Simulation summary

We ran HSE06 on InCdBiBr2Cl4 [C2] and found that its Γ-point frequency of the computational cell's topmost phonon branch is 226.4 cm⁻¹ and its ΔH_mix relative to InCdBiCl6 (P312) and InCdBiBr6 (P312) is 0.921 meV per atom. We ran PBEsol on CdHgTl2Cl2 [P-4m2] and found that its Γ-point frequency of the computational cell's topmost phonon branch is 111.8 cm⁻¹ and its ΔH_mix relative to HgTlCl (P4/nmm) and CdTlCl (P4/nmm) is -8.051 meV per atom.